YScSb (space group P4/nmm)
functional: DFT-PBEsol
bulk elastic modulus: 76 GPa

Cd2HgAsI3 (space group Pm)
functional: PET-OMAD-S (machine-learned potential)
bulk elastic modulus: 15 GPa

TiIrPtAu (space group Pmmm)
functional: DFT-PBEsol
bulk elastic modulus: 256 GPa

Pd5SiAs (space group P4/mmm)
functional: DFT-PBEsol
bulk elastic modulus: 187 GPa

TaIrSi (space group F-43m)
functional: PET-OMat-S (machine-learned potential)
bulk elastic modulus: 205 GPa

Cs2SrCdBi2 (space group P-4m2)
functional: HSE12
bulk elastic modulus: 16 GPa

ScGa2N3 (space group Imm2)
functional: DFT-PBEsol
bulk elastic modulus: 170 GPa

MgAu2Al (space group Cm)
functional: PET-OMAD-S (machine-learned potential)
bulk elastic modulus: 102 GPa

TiTaCu2 (space group Pmmm)
functional: DFT-PBEsol
bulk elastic modulus: 166 GPa

ordered Ga0.5Al0.5As (space group P3m1)
functional: DFT-PBEsol
bulk elastic modulus: 71 GPa

LaCuSn (space group F-43m)
functional: DFT (LDA)
bulk elastic modulus: 80 GPa

Sc3RhIn2 (space group P4/mmm)
functional: DFT-PBEsol
bulk elastic modulus: 89 GPa

LiBaAgVSe4 (space group I-4)
functional: DFT-PBEsol
bulk elastic modulus: 41 GPa

Zr2Ge (space group P4/nmm)
functional: PET-MAD-S 1.6 (machine-learned potential)
bulk elastic modulus: 106 GPa

CdIn4As4Se (space group R3m)
functional: PET-MAD-S 1.6 (machine-learned potential)
bulk elastic modulus: 54 GPa

CdZn4S4Se (space group I-4m2)
functional: DFT (LDA)
bulk elastic modulus: 79 GPa

LaYAg2Te4 (space group P21)
functional: MACE-MPA-0+D3(BJ) (machine-learned potential)
bulk elastic modulus: 42 GPa

Ag2PbSeTe2 (space group Cmc21)
functional: PET-OMat-S (machine-learned potential)
bulk elastic modulus: 36 GPa

EuLa2O4I (space group P4/mmm)
functional: MACE-MPA-0 (machine-learned potential)
bulk elastic modulus: 60 GPa

Ge5SSe3Te (space group R3m)
functional: PET-OMAD-S (machine-learned potential)
bulk elastic modulus: 43 GPa

MoWTi2Si4 (space group Pmm2)
functional: DFT-PBEsol
bulk elastic modulus: 179 GPa

Ti3Mo2 (space group R-3m)
functional: EAM (force field)
bulk elastic modulus: 145 GPa

CuPdAg4 (space group Pmmm)
functional: EAM (force field)
bulk elastic modulus: 119 GPa

Mg4Zn2GeO8 (space group I4/mmm)
functional: MACE-MPA-0 (machine-learned potential)
bulk elastic modulus: 136 GPa

Zr2AlIn (space group I4/mmm)
functional: MACE-MPA-0 (machine-learned potential)
bulk elastic modulus: 98 GPa

Li3WO3F3 (space group R3)
functional: DFT-r2SCAN
bulk elastic modulus: 68 GPa

Ba2AlNbO6 (space group Fm-3m)
functional: DFT-PBEsol
bulk elastic modulus: 174 GPa

Cs2RbKCl4 (space group P2/m)
functional: PET-MAD-S 1.6+D3(BJ) (machine-learned potential)
bulk elastic modulus: 17 GPa

HgSb2Se2Cl2 (space group C2/m)
functional: optB88-vdW
bulk elastic modulus: 30 GPa

Ni2CuAl (space group Fm-3m)
functional: EAM (force field)
bulk elastic modulus: 94 GPa

CaB2C2 (space group I4/mcm)
functional: DFT-PBEsol
bulk elastic modulus: 141 GPa

BaSrGe2O6 (space group Fm-3m)
functional: DFT-PBEsol
bulk elastic modulus: 171 GPa